Simulation summary

CuNaC2 in #123, biaxially strained by +2% in the (110) plane, cell otherwise fixed / r2SCAN (remark: doubtful) / static dielectric constant: 6.3
LaTi2Zn in P4/mmm / MS-PBEl (remark: doubtful) / density of states within about 0.2 eV of the Fermi level: 0.819 states/eV per atom
Pt6TiIn in #123 / r2SCAN / density: 17.73 g/cm³ / mean distance to the nearest neighbour: 2.754 Å / lattice constant a: 3.965 Å / lattice constant c: 7.940 Å / mean distance from the In site to its 12 nearest neighbours: 2.852 Å
AlNi2Sr in #166 / HSE12 / density of states within about 0.2 eV of the Fermi level: 0.345 states/eV per atom / mean Fermi velocity: 6.030 10⁵ m/s
CuTiMg2 in #139 / r²SCAN+SOC / density of states within about 0.2 eV of the Fermi level: 0.558 states/eV per atom
Mo3TiC4 in Cmmm / HSE06 / volume: 10.0 Å³ per atom
In2Pd3W in #123 / PBEsol / volume: 16.3 Å³ per atom
Pb3BaO4 in #107 / HSE06 / computed smallest direct gap: 3.191 eV
AgNi2Cr in #123, under an applied pressure of 5 GPa / HSE06 / volume: 12.0 Å³ per atom
CuCeOS in #129 / PBEsol / lowest optical phonon at the zone centre (negative if imaginary): 72.34 cm⁻¹
InNi5Te in #123 / r²SCAN+rVV10 / formation energy: -0.03 eV per atom
vacancy-ordered double perovskite rubidium hexabromostannate, ε_biax = +0.75% in the (001) plane / PBEsol / volume: 33.6 Å³ per atom